Calculated properties

We ran r2SCAN on the (010) surface of Ag2SiTe3 (Cc) (19.9 Å film) and found that its VBM depth below vacuum is 5.2 eV.
When a sheet of HSe2V (R3m, No. 160) (3L) is calculated with rVV10, the VBM depth below vacuum is 5.5 eV.
When a (10-10)-oriented Al3As2Sb surface (P6_3mc, No. 186) (d_slab = 10.7 Å) is calculated with LDA, the VBM depth below vacuum is 4.9 eV.
When a (10-10)-oriented GaN2Sc surface (R-3m, No. 166) (d_slab = 5.4 Å) is calculated with HSE06, the VBM depth below vacuum is 4.0 eV.
We ran LDA+U on the (110) surface of NiWO4 (P2/c) (10.6 Å film) (remark: not the ground state) and found that its VBM depth below vacuum is 7.8 eV.
We ran r2SCAN+rVV10 on a sheet of ScSbS3 (P21/m) (2 layers) and found that its VBM depth below vacuum is 5.7 eV.
When a (101)-oriented Br4Cl2NiRb2 surface (I4/mmm, No. 139) (d_slab = 11.6 Å) is calculated with r2SCAN, the VBM depth below vacuum is 6.1 eV.
We ran HISS on a (11-20)-oriented CaHPZn surface (P6_3mc, No. 186) (d_slab = 4.0 Å) and found that its VBM depth below vacuum is 5.3 eV.
We ran r2SCAN on a (001)-oriented In2O5Sn surface (Cmcm, No. 63) (d_slab = 15.7 Å) and found that its VBM depth below vacuum is 6.9 eV.
When a sheet of Sb2S3 (antimony sulfide) (P2_1/m, No. 11) (1-layer) is calculated with rVV10, the VBM depth below vacuum is 5.4 eV.
When a (11-20)-oriented CaI6KSb surface (P312, No. 149) (d_slab = 11.8 Å) is calculated with r2SCAN, the VBM depth below vacuum is 6.4 eV.
We ran HSE12 on a neutral Se vacancy (next to 1 Pt and 2 Sn) in a sheet of Sn2PtS4Se2 (27-atom cell) (remark: doubtful) and found that its VBM depth below vacuum is 6.6 eV.